Calculated properties

binary-encounter-Bethe (BEB) theory on G0W0 levels//ωB97X-D3(BJ) run on gaseous MgMe(OH), name: hydroxo(methyl)magnesium (remark: not checked against measurements) finished: total electron-impact ionization cross section at 70 eV = 8.43 Å², total electron-impact ionization cross section at 100 eV = 8.09 Å², total electron-impact ionization cross section at 200 eV = 6.33 Å², total electron-impact ionization cross section at 500 eV = 3.68 Å², total electron-impact ionization cross section at 1000 eV = 2.22 Å²
binary-encounter-Bethe (BEB) theory on G0W0 levels//ωB97X-D3(BJ) run on gaseous GaCl2(hmds), name: (bis(trimethylsilyl)amido)dichlorogallium (remark: not checked against measurements) finished: total electron-impact ionization cross section at 70 eV = 36.8 Å², total electron-impact ionization cross section at 100 eV = 35.4 Å², total electron-impact ionization cross section at 200 eV = 27.8 Å², total electron-impact ionization cross section at 500 eV = 16.3 Å², total electron-impact ionization cross section at 1000 eV = 9.91 Å²
binary-encounter-Bethe (BEB) theory on G0W0 levels//ωB97X-D3(BJ) run on gaseous CHBrI2, name: bromodiiodomethane (remark: not checked against measurements) finished: total electron-impact ionization cross section at 70 eV = 17.4 Å², total electron-impact ionization cross section at 100 eV = 16.0 Å², total electron-impact ionization cross section at 200 eV = 11.7 Å², total electron-impact ionization cross section at 500 eV = 6.46 Å², total electron-impact ionization cross section at 1000 eV = 3.81 Å²
binary-encounter-Bethe (BEB) theory on G0W0 levels//ωB97X-D3(BJ) run on gaseous LaCl3(PMe3), name: trichloro(trimethylphosphine)lanthanum (remark: not checked against measurements) finished: total electron-impact ionization cross section at 70 eV = 29.7 Å², total electron-impact ionization cross section at 100 eV = 28.2 Å², total electron-impact ionization cross section at 200 eV = 21.5 Å², total electron-impact ionization cross section at 500 eV = 12.2 Å², total electron-impact ionization cross section at 1000 eV = 7.32 Å²
binary-encounter-Bethe (BEB) theory on G0W0 levels//ωB97X-D3(BJ) run on gaseous ReOF2, name: difluorooxorhenium (remark: not checked against measurements) finished: total electron-impact ionization cross section at 70 eV = 8.39 Å², total electron-impact ionization cross section at 100 eV = 8.66 Å², total electron-impact ionization cross section at 200 eV = 7.59 Å², total electron-impact ionization cross section at 500 eV = 4.86 Å², total electron-impact ionization cross section at 1000 eV = 3.05 Å²
binary-encounter-Bethe (BEB) theory on G0W0 levels//ωB97X-D3(BJ) run on gaseous GeMe3(NHtBu), name: (tert-butylamino)trimethylgermane (remark: not checked against measurements) finished: total electron-impact ionization cross section at 70 eV = 28.0 Å², total electron-impact ionization cross section at 100 eV = 26.9 Å², total electron-impact ionization cross section at 200 eV = 21.0 Å², total electron-impact ionization cross section at 500 eV = 12.1 Å², total electron-impact ionization cross section at 1000 eV = 7.28 Å²
binary-encounter-Bethe (BEB) theory on G0W0 levels//ωB97X-D3(BJ) run on gaseous Ga(allyl)Me2, name: (allyl)dimethylgallium (remark: not checked against measurements) finished: total electron-impact ionization cross section at 70 eV = 18.0 Å², total electron-impact ionization cross section at 100 eV = 17.5 Å², total electron-impact ionization cross section at 200 eV = 13.9 Å², total electron-impact ionization cross section at 500 eV = 8.33 Å², total electron-impact ionization cross section at 1000 eV = 5.14 Å²
binary-encounter-Bethe (BEB) theory on G0W0 levels//ωB97X-D3(BJ) run on gaseous CoCl2(NHMe2), name: dichloro(dimethylamine)cobalt (remark: not checked against measurements) finished: total electron-impact ionization cross section at 70 eV = 18.0 Å², total electron-impact ionization cross section at 100 eV = 17.9 Å², total electron-impact ionization cross section at 200 eV = 14.8 Å², total electron-impact ionization cross section at 500 eV = 9.06 Å², total electron-impact ionization cross section at 1000 eV = 5.60 Å²
binary-encounter-Bethe (BEB) theory on G0W0 levels//ωB97X-D3(BJ) run on gaseous RhMe(CO)4, name: tetracarbonyl(methyl)rhodium (remark: not checked against measurements) finished: total electron-impact ionization cross section at 70 eV = 20.9 Å², total electron-impact ionization cross section at 100 eV = 21.1 Å², total electron-impact ionization cross section at 200 eV = 17.7 Å², total electron-impact ionization cross section at 500 eV = 10.9 Å², total electron-impact ionization cross section at 1000 eV = 6.72 Å²
binary-encounter-Bethe (BEB) theory on G0W0 levels//ωB97X-D3(BJ) run on gaseous Ga(OAc)2, name: bis(acetato)gallium (remark: not checked against measurements) finished: total electron-impact ionization cross section at 70 eV = 18.2 Å², total electron-impact ionization cross section at 100 eV = 18.4 Å², total electron-impact ionization cross section at 200 eV = 15.6 Å², total electron-impact ionization cross section at 500 eV = 9.80 Å², total electron-impact ionization cross section at 1000 eV = 6.15 Å²
binary-encounter-Bethe (BEB) theory on Hartree-Fock orbitals with an ωB97M-V threshold run on gaseous VPhCl3, name: trichloro(phenyl)vanadium (remark: not checked against measurements) finished: total electron-impact ionization cross section at 70 eV = 23.4 Å², total electron-impact ionization cross section at 100 eV = 22.9 Å², total electron-impact ionization cross section at 200 eV = 18.3 Å², total electron-impact ionization cross section at 500 eV = 10.8 Å², total electron-impact ionization cross section at 1000 eV = 6.57 Å²
binary-encounter-Bethe (BEB) theory on G0W0 levels//ωB97X-D3(BJ) run on gaseous Mg(tBu)Cl, name: (tert-butyl)chloromagnesium (remark: not checked against measurements) finished: total electron-impact ionization cross section at 70 eV = 18.5 Å², total electron-impact ionization cross section at 100 eV = 17.6 Å², total electron-impact ionization cross section at 200 eV = 13.5 Å², total electron-impact ionization cross section at 500 eV = 7.67 Å², total electron-impact ionization cross section at 1000 eV = 4.59 Å²
binary-encounter-Bethe (BEB) theory on Hartree-Fock orbitals with an ωB97M-V threshold run on gaseous BMe2(hfac), name: (hexafluoroacetylacetonato)dimethylborane (remark: not checked against measurements) finished: total electron-impact ionization cross section at 70 eV = 20.6 Å², total electron-impact ionization cross section at 100 eV = 21.6 Å², total electron-impact ionization cross section at 200 eV = 19.0 Å², total electron-impact ionization cross section at 500 eV = 12.2 Å², total electron-impact ionization cross section at 1000 eV = 7.66 Å²
binary-encounter-Bethe (BEB) theory on G0W0 levels//ωB97X-D3(BJ) run on gaseous AsI, name: arsenic monoiodide (remark: not checked against measurements) finished: total electron-impact ionization cross section at 70 eV = 9.75 Å², total electron-impact ionization cross section at 100 eV = 8.78 Å², total electron-impact ionization cross section at 200 eV = 6.25 Å², total electron-impact ionization cross section at 500 eV = 3.37 Å², total electron-impact ionization cross section at 1000 eV = 1.97 Å²
binary-encounter-Bethe (BEB) theory on G0W0 levels//ωB97X-D3(BJ) run on gaseous TaF3Cl, name: chlorotrifluorotantalum (remark: not checked against measurements) finished: total electron-impact ionization cross section at 70 eV = 10.5 Å², total electron-impact ionization cross section at 100 eV = 10.7 Å², total electron-impact ionization cross section at 200 eV = 9.26 Å², total electron-impact ionization cross section at 500 eV = 5.84 Å², total electron-impact ionization cross section at 1000 eV = 3.65 Å²
binary-encounter-Bethe (BEB) theory on G0W0 levels//ωB97X-D3(BJ) run on gaseous SiMeF, name: fluoro(methyl)silicon (remark: not checked against measurements) finished: total electron-impact ionization cross section at 70 eV = 7.46 Å², total electron-impact ionization cross section at 100 eV = 7.30 Å², total electron-impact ionization cross section at 200 eV = 5.87 Å², total electron-impact ionization cross section at 500 eV = 3.49 Å², total electron-impact ionization cross section at 1000 eV = 2.13 Å²
binary-encounter-Bethe (BEB) theory on G0W0 levels//ωB97X-D3(BJ) run on gaseous Mo(OAc)2, name: bis(acetato)molybdenum (remark: not checked against measurements) finished: total electron-impact ionization cross section at 70 eV = 21.3 Å², total electron-impact ionization cross section at 100 eV = 21.3 Å², total electron-impact ionization cross section at 200 eV = 17.7 Å², total electron-impact ionization cross section at 500 eV = 10.8 Å², total electron-impact ionization cross section at 1000 eV = 6.63 Å²
binary-encounter-Bethe (BEB) theory on G0W0 levels//ωB97X-D3(BJ) run on gaseous GeMe3(acac), name: (acetylacetonato)trimethylgermane (remark: not checked against measurements) finished: total electron-impact ionization cross section at 70 eV = 29.4 Å², total electron-impact ionization cross section at 100 eV = 28.6 Å², total electron-impact ionization cross section at 200 eV = 22.7 Å², total electron-impact ionization cross section at 500 eV = 13.3 Å², total electron-impact ionization cross section at 1000 eV = 8.08 Å²
binary-encounter-Bethe (BEB) theory on G0W0 levels//ωB97X-D3(BJ) run on gaseous InMe3(OMe2), name: (dimethyl ether)trimethylindium (remark: not checked against measurements) finished: total electron-impact ionization cross section at 70 eV = 22.8 Å², total electron-impact ionization cross section at 100 eV = 22.3 Å², total electron-impact ionization cross section at 200 eV = 17.9 Å², total electron-impact ionization cross section at 500 eV = 10.6 Å², total electron-impact ionization cross section at 1000 eV = 6.51 Å²
binary-encounter-Bethe (BEB) theory on G0W0 levels//ωB97X-D3(BJ) run on gaseous PI3, name: phosphorus triiodide (remark: not checked against measurements) finished: total electron-impact ionization cross section at 70 eV = 20.1 Å², total electron-impact ionization cross section at 100 eV = 18.2 Å², total electron-impact ionization cross section at 200 eV = 13.0 Å², total electron-impact ionization cross section at 500 eV = 7.06 Å², total electron-impact ionization cross section at 1000 eV = 4.14 Å²
binary-encounter-Bethe (BEB) theory on G0W0 levels//ωB97X-D3(BJ) run on gaseous GeCl2(NMe2)2, name: dichlorobis(dimethylamino)germane (remark: not checked against measurements) finished: total electron-impact ionization cross section at 70 eV = 26.8 Å², total electron-impact ionization cross section at 100 eV = 25.8 Å², total electron-impact ionization cross section at 200 eV = 20.2 Å², total electron-impact ionization cross section at 500 eV = 11.7 Å², total electron-impact ionization cross section at 1000 eV = 7.04 Å²
binary-encounter-Bethe (BEB) theory on G0W0 levels//ωB97X-D3(BJ) run on gaseous PtHMe3, name: hydridotrimethylplatinum (remark: not checked against measurements) finished: total electron-impact ionization cross section at 70 eV = 18.0 Å², total electron-impact ionization cross section at 100 eV = 17.3 Å², total electron-impact ionization cross section at 200 eV = 13.6 Å², total electron-impact ionization cross section at 500 eV = 7.96 Å², total electron-impact ionization cross section at 1000 eV = 4.82 Å²
binary-encounter-Bethe (BEB) theory on G0W0 levels//ωB97X-D3(BJ) run on gaseous SiCpF3, name: (cyclopentadienyl)trifluorosilane (remark: not checked against measurements) finished: total electron-impact ionization cross section at 70 eV = 16.6 Å², total electron-impact ionization cross section at 100 eV = 16.7 Å², total electron-impact ionization cross section at 200 eV = 13.9 Å², total electron-impact ionization cross section at 500 eV = 8.56 Å², total electron-impact ionization cross section at 1000 eV = 5.29 Å²
binary-encounter-Bethe (BEB) theory on G0W0 levels//ωB97X-D3(BJ) run on gaseous SiCl2(OEt), name: dichloro(ethoxo)silicon (remark: not checked against measurements) finished: total electron-impact ionization cross section at 70 eV = 16.9 Å², total electron-impact ionization cross section at 100 eV = 16.4 Å², total electron-impact ionization cross section at 200 eV = 12.9 Å², total electron-impact ionization cross section at 500 eV = 7.49 Å², total electron-impact ionization cross section at 1000 eV = 4.52 Å²